{"formula": "monoclinic Sc6FeRu8Sn3", "sg": "Cm, monoclinic", "case": "small pair separation", "xc": "r2SCAN meta-GGA", "minimum distance between the two iron atoms [Å]": 3.060}
{"formula": "triclinic Nb8FeS9", "sg": "P1, triclinic", "case": "intermediate pair", "xc": "r2SCAN meta-GGA", "minimum distance between the two iron atoms [Å]": 3.895}
{"formula": "tetragonal Cd25Fe2S27", "sg": "I4mm, tetragonal", "case": "intermediate pair", "xc": "r2SCAN meta-GGA", "minimum distance between the two iron atoms [Å]": 5.863}
{"formula": "trigonal Hg3Zn5FeSe9", "sg": "P3, trigonal", "case": "dopants on mutually distant sites", "xc": "r2SCAN meta-GGA", "minimum distance between the two iron atoms [Å]": 7.663}